According to GGA-PBEsol, the tetragonal Ag1 Bi1 Cl6 Rb2 (100) surface (I4/m) (14.6 Å slab) has a conduction band minimum below the vacuum level of 3.86 eV.

According to GAM, tetragonal Ba1 Mg1 Pt2 Zn1 (I-4m2) has an electronic DOS in a window of about ±0.4 eV centered on the Fermi energy of 0.354 states/eV per atom.

According to HSE, Mg incorporated on the Sn sublattice (Mg_Sn) in trigonal Ir1 Sn1 (P-3m1) (1/18 substitution) has an electronic DOS in a window of about ±0.4 eV centered on the Fermi energy of 0.305 states/eV per atom.

At the GGA-PBEsol level, the tetragonal Au1 In3 Ti4 (110) surface (P4/mmm) (10.4 Å slab) shows a workfunction of 4.16 eV.

According to GGA-PBEsol, Fe incorporated on the Ge sublattice (Fe_Ge) in C11b MoGe2 (1/18 substitution) has a substitution energy of 1.54 eV.

According to HSE, trigonal Pb6 S1 Se2 Te3 (P3m1) has a computed widest band gap in the vicinity of the Fermi level of 0.846 eV and a computed highest occupied to lowest unoccupied eigenvalue gap of 0.846 eV.

According to GGA-PBEsol, the hexagonal YH3O3 (0001) surface (P6_3/m) (7.0 Å slab) has an ionization potential of 5.62 eV.

According to BEEF-vdW, a sheet of YFBr2 has an ionization potential of 7.67 eV.

At the r²SCAN level, Au incorporated on the Pd sublattice (Au_Pd) in orthorhombic Mg5 Pd1 Zn2 (Fmmm) (1/8 substitution) shows an electronic DOS in a window of about ±0.4 eV centered on the Fermi energy of 0.300 states/eV per atom.

According to HISS, the monoclinic O3 V2 (001) surface (C2/m) (12.9 Å slab) has a magnetic moment per atom of 0.60 μB per atom.

According to r²SCAN, Ga13Si2Al5B5As25 (P1) (far pair) (remark: doubtful: it includes the strain energy of another functional's geometry) has a defect–defect interaction energy (negative if attractive) of 0.246 eV.

At the GGA-PBEsol level, Zn incorporated on the In sublattice (Zn_In) in cubic Cl6 Fr2 In1 Li1 (Fm-3m) (1/4 substitution) (remark: doubtful: the moment doesn't fit the electron count, so bands are partly filled on this k-mesh) shows a total spin moment ms of the cell of 0.506 μB and a maximum atom-resolved spin moment of 0.054 μB.